Computed values

compound  symmetry  system  theory  remark  result
NaCl-type yttrium monosulfide  -  -  PW91  -  density of states N(E) averaged over approximately E_F ± 0.4 eV 0.419 states/eV per atom
TiIn3N4  Pm-3m  -  PBE  -  density of states N(E) averaged over approximately E_F ± 0.4 eV 0.303 states/eV per atom; electron spin polarization in an energy window around E_F 82.51 %; max. atomic spin moment m_s 1.128 μ_B
γ-molybdenum monocarbide  -  -  LDA  -  density of states N(E) averaged over approximately E_F ± 0.4 eV 0.225 states/eV per atom
fluorite-type Ga₂Au  -  -  r²SCAN  -  density of states N(E) averaged over approximately E_F ± 0.4 eV 0.295 states/eV per atom; free-carrier plasma energy averaged over all directions 7.725 eV; directionally averaged resistivity–mean free path product 10.52 10⁻¹⁶ Ω m²
NiAs2  Pa-3  on the lattice of PtAs2  PBE  -  density of states N(E) averaged over approximately E_F ± 0.4 eV 0.394 states/eV per atom
Ta3V  Fm-3m  -  PBEsol  -  density of states N(E) averaged over approximately E_F ± 0.4 eV 1.401 states/eV per atom; Hill shear modulus 56.61 GPa; modulus of elasticity (Hill average) 155.3 GPa; frequency of the highest optical mode at Γ in the computed cell 205.4 cm-1; mixing energy relative to V and Ta in the Im3̄m structure 48.72 meV per atom; Hill-averaged Poisson ratio 0.372
pyrite-type PtBi2  Pa-3  -  PBEsol  doubtful  density of states N(E) averaged over approximately E_F ± 0.4 eV 0.365 states/eV per atom
tetragonal LaCa  P4/mmm  -  LDA  -  density of states N(E) averaged over approximately E_F ± 0.4 eV 1.644 states/eV per atom; Hill shear modulus 12.15 GPa; modulus of elasticity (Hill average) 31.58 GPa; frequency of the highest optical mode at Γ in the computed cell 184.7 cm-1; Hill-averaged Poisson ratio 0.300; longitudinal acoustic velocity (polycrystalline average) 3.163 km/s
bcc lithium metal  -  started as I-43d  PBE  -  density of states N(E) averaged over approximately E_F ± 0.4 eV 0.474 states/eV per atom; total energy with respect to the body-centered cubic phase 0.00 meV per atom
cubic Al₄PtNi₃  Im3̄m  -  SCAN  -  density of states N(E) averaged over approximately E_F ± 0.4 eV 0.413 states/eV per atom
cubic ZrHf₃N₄  Pm3̄m  -  PBE  -  density of states N(E) averaged over approximately E_F ± 0.4 eV 0.306 states/eV per atom
C14 SrMg2  P63/mmc  on the lattice of BaMg2  LDA  -  density of states N(E) averaged over approximately E_F ± 0.4 eV 0.753 states/eV per atom
face-centered cubic palladium  -  -  PBEsol  doubtful: the average over energy may be far from the value at the Fermi level itself, and can even change the other way  density of states N(E) averaged over approximately E_F ± 0.4 eV 1.633 states/eV per atom
cubic Pb₃MgSe₄  Pm3̄m  -  PBEsol  -  density of states N(E) averaged over approximately E_F ± 0.4 eV 0.041 states/eV per atom; Hill shear modulus 31.18 GPa; modulus of elasticity (Hill average) 78.79 GPa; Hill-averaged Poisson ratio 0.264; longitudinal acoustic velocity (polycrystalline average) 3.608 km/s; polycrystalline shear wave velocity 2.045 km/s
In  I4/mmm  -  RPBE  -  density of states N(E) averaged over approximately E_F ± 0.4 eV 0.436 states/eV per atom
tetragonal Al₂RuCo  P4/mmm  1 + 1 superlattice  PBE+SOC  doubtful  density of states N(E) averaged over approximately E_F ± 0.4 eV 0.567 states/eV per atom
Cu3Au-type SnPt₃  -  -  revTPSS  -  density of states N(E) averaged over approximately E_F ± 0.4 eV 0.334 states/eV per atom
Zr  Fm-3m  -  LAK  -  density of states N(E) averaged over approximately E_F ± 0.4 eV 1.284 states/eV per atom
tetragonal RhIr  P4/mmm  -  BLYP  -  density of states N(E) averaged over approximately E_F ± 0.4 eV 1.357 states/eV per atom; mixing energy relative to Ir and Rh in the Fm3̄m structure -6.065 meV per atom
orthorhombic Pd₄CaSrP₄  Cmmm  -  WC  -  density of states N(E) averaged over approximately E_F ± 0.4 eV 0.379 states/eV per atom
L12 Cu₃Al  -  -  LDA  -  density of states N(E) averaged over approximately E_F ± 0.4 eV 0.292 states/eV per atom; mixing energy relative to Cu and Al in the Fm3̄m structure -197.6 meV per atom
fcc lead  -  -  PBEsol  doubtful  density of states N(E) averaged over approximately E_F ± 0.4 eV 0.535 states/eV per atom
cubic SnSc₃C  Pm3̄m  -  PBEsol  -  density of states N(E) averaged over approximately E_F ± 0.4 eV 0.457 states/eV per atom; Hill shear modulus 87.66 GPa; modulus of elasticity (Hill average) 207.5 GPa; C11 242.6 GPa; C12 42.75 GPa; C44 80.32 GPa
B2 ruthenium aluminide  -  -  LDA (VWN)  -  density of states N(E) averaged over approximately E_F ± 0.4 eV 0.728 states/eV per atom